| Crystal | Space group | Functional | Remark | net magnetization [μB/atom] |
|---|---|---|---|---|
| AlBi8Lu7O32 | C2 | B3LYP | - | 0.00 |
| BaCoSiO4 | P63 | DFT-r2SCAN | the magnetic order is undecided | 0.00 |
| Zr6Si2O15 | Cm | DFT-r2SCAN | - | 0.00 |
| RuBa4O6 | R-3c | DFT-r2SCAN | - | 0.00 |
| Ti2Er2O7 | Fd-3m | DFT-r2SCAN | 4f moments left out | 0.00 |
| Al2GaTi3 | P-3m1 | DFT-r2SCAN | - | 0.12 |
| Os2Ge3 | P-4c2 | r²SCAN+rVV10 | - | 0.00 |
| ScCu2YTe4 | P2/m | r²SCAN+rVV10 | - | 0.00 |
| GaAuPd2 | P4/mmm | r²SCAN+rVV10 | - | 0.00 |
| Ca16PN8F7 | P-1 | DFT-HSE06 | the magnetic order is undecided | 0.00 |
| CuGa8B7F32 | P1 | DFT-r2SCAN | the magnetic order is undecided | 0.04 |
| SnY2Se | I4_1/amd | DFT-r2SCAN | - | 0.00 |